First-principles data

With r2SCAN, we obtain for a 2D sheet of Sb2Se2Te an electron affinity of 4.7 eV.

Calculations on a 2D sheet of NaBiCl4 with HSE06 yield an electron affinity of 4.4 eV.

Calculations on a sheet of Hf3ZrSSe7 with PBE yield an electron affinity of 5.1 eV.

With r2SCAN, we obtain for a 2D sheet of Hf2SSe3 an electron affinity of 5.0 eV.

With MS2, we obtain for a sheet of MoSSe (+1.6% uniaxial strain in its plane, at right angles to a shortest lattice vector) (remark: doubtful) an electron affinity of 4.5 eV.

Calculations on a 2D sheet of GeBi2Se2Te2 with rev-vdW-DF2 (remark: doubtful) yield an electron affinity of 4.4 eV.

With PBE, we obtain for a 2D sheet of TiSnS4 (biaxial in-plane strain ε = -1%) an electron affinity of 6.3 eV.

With r2SCAN, we obtain for a 2D sheet of InGaSe3 (remark: doubtful) an electron affinity of 5.7 eV.

With PBEsol, we obtain for a 2D sheet of SnSSe (remark: doubtful) an electron affinity of 5.5 eV.

Calculations on a sheet of HfZrO4 with PBEsol yield an electron affinity of 3.4 eV.

Calculations on a 2D sheet of TiBr3 (uniaxial Δa/a_0 = +1.5% at fixed transverse dimensions, with a the shortest lattice vector) with r2SCAN yield an electron affinity of 5.1 eV.

Calculations on a sheet of GaS (-1.5% uniaxial strain in its plane, at right angles to a shortest lattice vector) with PBEsol yield an electron affinity of 3.9 eV.